{"compound": "monoclinic hafnium oxide", "space_group": "P2_1/c", "system": "vanadium dopant on a Hf site, charge 0, spin 1/2, about C1 symmetry, nucleus: Hf with 7 O at 2.03 to 2.26 Å, 3.19 Å from the atom with the most spin", "method": "HSE06 hybrid DFT", "site spin magnetisation (Voronoi-cell integration) [electrons]": 0.001, "d contribution to the site's PAW-sphere spin magnetisation [electrons]": 0.001}
{"compound": "4H-silicon carbide", "system": "Ti-F pair (Ti_Si–F_i), 4H polytype, charge 0, spin 1/2, on the quasi-cubic site of Si, about Cs symmetry, nucleus: F with 1 C at 1.43 Å and 1 Ti at 1.87 Å, part of the defect, 1.87 Å from the atom with the most spin", "method": "PBEsol on HSE06 geometries", "remark": "this charge is never the stable one", "site spin magnetisation (Voronoi-cell integration) [electrons]": 0.013}